Simulation summary

Heusler SnFe₂Ti (Fm3̄m), (110) surface plane, 10.5 Å film / PBEsol (remark: doubtful) / E_vac − E_F 4.46 eV
MoWS₃Se (P3m1), neutral molybdenum-on-tungsten antisite (Mo_W), 24-atom cell, from the pure elements / PBE+D3(BJ) / E_f -0.20 eV
OsSb2 (Pnnm), (100) surface, 14.9 Å film / r2SCAN / mean nearest-neighbour (NN) spacing 2.606 angstrom / separation of the film's two opposite outermost atomic planes 14.20 angstrom / minimum nearest-neighbour distance 2.554 angstrom
cubic Laves phase W₂Zr / RPBE / density of states within about 0.4 eV of the Fermi energy 0.489 states/eV per atom
Ce3ZrO8 (Pm-3m) / SevenNet-l3i5 (machine-learned potential) / θ_D^el 472.7 K
CoFe (Imma), (010) surface, 7.9 Å film / PBE / density of states within about 0.2 eV of the Fermi energy 0.894 states/eV per atom / near-E_F spin polarization -62.60 % / highest spin moment of any atom 2.681 μB
MgZnSn₄O₁₀ (magnesium zinc tin oxide) (Amm2), antimony-for-tin substitution (Sb_Sn) (site 1 of 2), 1 in 12 / PBE (remark: doubtful) / energy of substitution 1.25 eV
Ni₄InSb (nickel indium antimonide) (P6̄m2), (112̄0) surface plane, 6.4 Å film / PBE / density of states within about 0.2 eV of the Fermi energy 0.945 states/eV per atom